| compound | space group | case | functional | remark | ionization potential [eV] | experiment |
|---|---|---|---|---|---|---|
| alpha-quartz SiO2 | - | (0001) facet, t_film = 5.5 Å | PBEsol+D3(BJ) | - | 8.3 | SiO2 (amorphous): ionisation energy = 9.4 eV |
| AgAlS2 | Pna21 | (100) surface, 9.9 Å film | DFT-r2SCAN | - | 6.2 | - |
| ZrSe2Cl2 | - | nanosheet | DFT-r2SCAN | - | 6.2 | - |
| Cs2In2As2O | #12 | (010) facet, t_film = 10.8 Å | r2SCAN+rVV10+SOC | - | 3.9 | - |
| SrO2 | #71 | (100) facet, t_film = 10.5 Å | TASK | - | 2.9 | - |
| Re2SSe2Te | #2 | nanosheet, 2-layer slab | HISS | - | 5.7 | - |
| Ag2GeSiS4 | #31 | (110) facet, t_film = 10.3 Å | DFT-HSE06 | - | 6.2 | - |
| WSTe | #44 | nanosheet, 1-layer-thick film | HISS | - | 5.4 | - |
| Zn4S3Te | #160 | (11-20) facet, t_film = 9.8 Å | r2SCAN+D3(BJ)-ATM | - | 5.5 | - |
| Hf3ZrS8 | - | Te substituting for S (next to 2 Hf and 1 Zr) in a sheet, 1 in 24 | WC | - | 6.2 | - |
| Sb3AsS6 | - | neutral As vacancy in a sheet, 40-atom cell | DFT-HSE06 | doubtful | 5.6 | - |
| Ge6SnTe8 | #148 | nanosheet, 2-layer slab | DFT (LDA) | - | 5.2 | - |
| InAlS2 | #12 | (110) facet, t_film = 10.1 Å | DFT (LDA) | - | 4.8 | - |
| KScTi2O6 | #15 | (001) facet, t_film = 8.8 Å | r2SCAN+D3(BJ)-ATM | - | 6.1 | - |
| InTe | R-3m | sheet, 1 layer | HSE06+D3 | - | 5.8 | - |
| In2GaP2As | #8 | (010) facet, t_film = 4.1 Å | DFT-HSE06 | - | 5.8 | - |